DFT results

Within hybrid DFT (HSE06), the (11-20) surface of Ru₃Mo₂W (space group No. 187) (thickness t = 5.5 Å) is found to have a density of states within about 0.2 eV of the Fermi energy of 0.695 states/eV per atom.
Within DFT (PBEsol), the (101) surface of Ti4IrRh (space group P4/mmm) (8.7 Å film) is found to have a density of states within about 0.2 eV of the Fermi energy of 0.864 states/eV per atom.
Within DFT (PBEsol), the (110) surface of Rh₄CrTi₅ (space group No. 123) (thickness t = 8.4 Å) is found to have a density of states within about 0.2 eV of the Fermi energy of 1.031 states/eV per atom, a spin polarization near the Fermi level of -9.58 % and a largest on-site spin moment of 2.023 μB.
The (110) surface of AuMoTi₂ (space group No. 123) (thickness t = 4.5 Å) was studied in hybrid DFT (HSE06), where its density of states within about 0.2 eV of the Fermi energy equals 0.554 states/eV per atom.
Within hybrid DFT (HSE06), the (110) surface of Al₄Cu₃Mn (space group No. 123) (thickness t = 8.2 Å) is found to have a density of states within about 0.2 eV of the Fermi energy of 0.206 states/eV per atom, a spin polarization near the Fermi level of -28.85 % and a largest on-site spin moment of 4.149 μB.
Within optB86b-vdW, the (001) surface of InIrO₄ (space group No. 13) (thickness t = 10.6 Å) is found to have a density of states within about 0.2 eV of the Fermi energy of 0.728 states/eV per atom.
A (100) film of V₂TiHfO₈ (with a thickness of about 10 Å, orientation given in the ordered crystal's own axes) was studied in DFT (PBEsol), where its density of states within about 0.2 eV of the Fermi energy equals 0.292 states/eV per atom, its spin polarization near the Fermi level equals 95.94 % and its largest on-site spin moment equals 0.908 μB.
The (010) surface of MoNbTaP₃ (space group No. 8) (thickness t = 9.8 Å) was studied in AM05, where its density of states within about 0.2 eV of the Fermi energy equals 0.627 states/eV per atom.
TiVSi₄ (space group No. 22) was studied in DFT (PBEsol), where its density of states within about 0.2 eV of the Fermi energy equals 0.337 states/eV per atom.
Within HSE03, Pt₂MnTa (space group No. 139) is found to have a density of states within about 0.2 eV of the Fermi energy of 0.442 states/eV per atom, a spin polarization near the Fermi level of -44.73 % and a largest on-site spin moment of 3.895 μB.
A (101) film of Al₅Ni₂Co₃ (film thickness ~11 Å, {510}-oriented with respect to the parent cubic axes, In in place of the outermost Al) was studied in DFT (PBEsol), where its density of states within about 0.2 eV of the Fermi energy equals 0.620 states/eV per atom, its spin polarization near the Fermi level equals -12.61 % and its largest on-site spin moment equals 1.308 μB.
The (100) surface of SnRh₂Y (space group No. 139) (thickness t = 4.5 Å) was studied in TM, where its density of states within about 0.2 eV of the Fermi energy equals 0.490 states/eV per atom.
A (001) film of Au2Al (about 11 Å thick, with Cu for the outermost Au) was studied in DFT (PBEsol), where its density of states within about 0.2 eV of the Fermi energy equals 0.272 states/eV per atom.
Within hybrid DFT (HSE06), Y₃CTe (space group No. 63) is found to have a density of states within about 0.2 eV of the Fermi energy of 0.505 states/eV per atom.
The (100) surface of TaRuO4 (space group I41md) (10.2 Å film) was studied in DFT (PBEsol), where its density of states within about 0.2 eV of the Fermi energy equals 0.483 states/eV per atom, its spin polarization near the Fermi level equals -20.58 % and its largest on-site spin moment equals 0.411 μB.
Within SG4, the (110) surface of PtHg (space group P4/mmm) (12.6 Å film) (remark: doubtful) is found to have a density of states within about 0.2 eV of the Fermi energy of 0.372 states/eV per atom.
Ni₅Co₄ (space group No. 139) was studied in hybrid DFT (HSE06), where its density of states within about 0.2 eV of the Fermi energy equals 0.351 states/eV per atom, its spin polarization near the Fermi level equals -43.19 % and its largest on-site spin moment equals 2.025 μB.
A (001) film of Ga₂Sc₃N₅ (film thickness ~8 Å, {110}-oriented with respect to the parent cubic axes, Sb in place of the outermost N) was studied in DFT (PBEsol), where its density of states within about 0.2 eV of the Fermi energy equals 0.584 states/eV per atom.
Within hybrid DFT (HSE06), VTiN (space group No. 129) is found to have a density of states within about 0.2 eV of the Fermi energy of 0.292 states/eV per atom.
Within hybrid DFT (HSE06), the (100) surface of Sn₇Au₂Ni₄ (space group No. 12) (thickness t = 13.2 Å) is found to have a density of states within about 0.2 eV of the Fermi energy of 0.356 states/eV per atom.
Within rev-vdW-DF2, the (010) surface of Sn₂PtLa₂ (space group No. 12) (thickness t = 4.6 Å) is found to have a density of states within about 0.2 eV of the Fermi energy of 0.699 states/eV per atom.
The (100) surface of Al₂FeMn (space group No. 119) (thickness t = 3.6 Å) was studied in PBEsol+SOC, where its density of states within about 0.2 eV of the Fermi energy equals 0.528 states/eV per atom, its largest on-site spin moment equals 2.568 μB and its maximum on-site orbital magnetic moment (absolute value) equals 0.018 μB.
Within DFT (r2SCAN), Ga₂Ir₂Ta₂Zr (space group No. 166) is found to have a density of states within about 0.2 eV of the Fermi energy of 0.256 states/eV per atom.
The (010) surface of SnCuZr (space group No. 62) (thickness t = 8.6 Å) was studied in OFR2, where its density of states within about 0.2 eV of the Fermi energy equals 0.659 states/eV per atom.
A sheet of NiTeS (space group No. 156) (1-layer slab) was studied in DFT (r2SCAN), where its density of states within about 0.2 eV of the Fermi energy equals 0.504 states/eV per atom.
A (100) film of InPt₄ (film thickness ~9 Å, {310}-oriented with respect to the parent cubic axes, Ni in place of the outermost Pt) was studied in PBEsol+SOC, where its density of states within about 0.2 eV of the Fermi energy equals 1.047 states/eV per atom, its largest on-site spin moment equals 0.391 μB and its maximum on-site orbital magnetic moment (absolute value) equals 0.027 μB.
The (001) surface of GaY₂Te (space group No. 63) (thickness t = 10.3 Å) was studied in DFT (LDA), where its density of states within about 0.2 eV of the Fermi energy equals 0.747 states/eV per atom.
The (110) surface of Ir₄TiSc₃ (space group No. 123) (thickness t = 8.7 Å) was studied in r²SCAN+SOC, where its density of states within about 0.2 eV of the Fermi energy equals 0.669 states/eV per atom.
The (100) surface of Rh₂Mo (space group No. 62) (thickness t = 9.4 Å) was studied in DFT (PBEsol), where its density of states within about 0.2 eV of the Fermi energy equals 1.015 states/eV per atom.
A sheet of ReMo₂S₄Se₂ (space group No. 8) (2-layer) was studied in r²SCAN+D3(BJ), where its density of states within about 0.2 eV of the Fermi energy equals 0.559 states/eV per atom.
Within HSEsol, the (100) surface of Ag3Zn4Al4 (space group P-1) (4.7 Å film) is found to have a density of states within about 0.2 eV of the Fermi energy of 0.277 states/eV per atom.
Within rVV10, the (001) surface of UBi2 (space group P4/nmm) (8.8 Å film) (remark: not the ground state) is found to have a density of states within about 0.2 eV of the Fermi energy of 1.688 states/eV per atom, a spin polarization near the Fermi level of 57.36 % and a largest on-site spin moment of 2.173 μB.